Compound & System & Functional & Remark & Result \\
\hline
gaseous ZrCpBr3 & - & PBE0-D3(BJ) & - & μ 4.12 D; highest occupied molecular orbital (HOMO) energy -7.75 eV; theoretical H-L gap 5.49 eV; ZPVE 229.7 kJ/mol; S° at T = 298 K 439 J/(mol K); ω of the strongest IR band (harmonic) 840 cm-1 \\
gaseous [MoBr4]2 & - & PBE0-D3(BJ) & a ground state's spin is unsure & μ 0.12 D; highest occupied molecular orbital (HOMO) energy -7.29 eV; theoretical H-L gap 3.13 eV; ZPVE 20.9 kJ/mol; S° at T = 298 K 640 J/(mol K); ω of the strongest IR band (harmonic) 274 cm-1 \\
gaseous MoO2I2 & - & PBE0-D3(BJ) & - & molecular dipole moment 1.80 D; highest occupied molecular orbital energy -8.28 eV; theoretical H-L gap 4.35 eV; zero-point vibrational energy 21.2 kJ/mol; standard-state entropy at 298 K 374 J/(mol K) \\
gaseous PdBr2 & name: palladium dibromide & ωB97M-V without VV10//ωB97X-D3(BJ) & - & dipole moment μ 3.27 D \\
gaseous Ni(allyl) & name: (allyl)nickel & ωB97M-V without VV10//ωB97X-D3(BJ) & - & dipole moment μ 2.25 D \\
gaseous TaF5(AsH3) & - & PBE0-D3(BJ) & - & μ 3.80 D; highest occupied molecular orbital (HOMO) energy -9.37 eV; theoretical H-L gap 7.55 eV; ZPVE 92.9 kJ/mol; S° at T = 298 K 427 J/(mol K); ω of the strongest IR band (harmonic) 648 cm-1 \\
gaseous La2(C4H14NSi2)6 (C4H14NSi2 has SMILES C[SiH](C)[N-][SiH](C)C) & from the crystal with space group P-1, 2 formula units per primitive cell & rev-vdW-DF2 & - & μ 2.03 D; lowest normal-mode frequency (harmonic) 19 cm-1; mean La–N bond distance 2.508 Å; mean bridged La-La distance 3.903 Å \\
gaseous Pd(guan)2 & guan: N,N'-diisopropyl-2-dimethylamidoguanidinato & PBE0-D3(BJ) & - & μ 0.63 D; highest occupied molecular orbital (HOMO) energy -5.33 eV; theoretical H-L gap 4.99 eV; ZPVE 1525.3 kJ/mol; S° at T = 298 K 818 J/(mol K); ω of the strongest IR band (harmonic) 1548 cm-1 \\
gaseous GeF4(thf) & thf: tetrahydrofuran & PBE0-D3(BJ) & - & μ 6.74 D; highest occupied molecular orbital (HOMO) energy -8.98 eV; theoretical H-L gap 8.06 eV; ZPVE 340.4 kJ/mol; S° at T = 298 K 447 J/(mol K); ω of the strongest IR band (harmonic) 718 cm-1 \\
gaseous ScCl2 & - & PBE0-D3(BJ) & - & μ 3.52 D; highest occupied molecular orbital (HOMO) energy -5.46 eV; theoretical H-L gap 2.85 eV; ZPVE 5.2 kJ/mol; S° at T = 298 K 300 J/(mol K); ω of the strongest IR band (harmonic) 462 cm-1 \\
gaseous Mo(C4H6F3O)4O (C4H6F3O has SMILES CC(C)([O-])C(F)(F)F) & from the crystal with space group P-1, hypothetical packing copied from the W analogue & rev-vdW-DF2 & - & μ 0.39 D; lowest normal-mode frequency (harmonic) 8 cm-1; mean Mo–O bond distance 1.868 Å \\
gaseous Al(C14H26N3)(Me)2 (C14H26N3 has SMILES CC(C)(C)NCc1ccc(CNC(C)(C)C)[n-]1) & from the crystal with space group P-1, 2 formula units per primitive cell & rev-vdW-DF2 & - & μ 1.60 D; mean Al–N bond distance 2.129 Å; mean Al–C bond distance 1.987 Å \\